Calculated properties

HSE06 ΔSCF on r2SCAN geometries gives a metal with a share of the trapped electrons at interstitial H (charge -1; with two electrons trapped on metals) in a-In–Ga–Zn–O with cation ratio In:Ga:Zn = 1:1:2 (remark: not checked against measurements; a learned potential made the glass; most sites may ionize in a larger cell; some sites aren't minima in HSE06; most sites include a lasting rearrangement of the glass; most sites are probably less stable than at charge +1) a scatter (1σ) of the core-level In 3d binding-energy shift (over 29 sites where that is In) of 0.36 eV.
r2SCAN ΔSCF predicts that a metal with a share of the trapped electrons at an O vacancy holding one H (charge -1; with two electrons trapped on metals) in a-In–Ga–Zn–O with cation ratio In:Ga:Zn = 3:1:1 (remark: not checked against measurements; a learned potential made the glass; most sites may ionize in a larger cell; some sites include a lasting rearrangement of the glass; most sites are probably less stable than at charge +1) has a scatter (1σ) of the core-level In 3d binding-energy shift (over 33 sites where that is In) of 0.23 eV and a scatter (1σ) of the core-level Zn 2p binding-energy shift (over 5 sites where that is Zn) of 0.16 eV.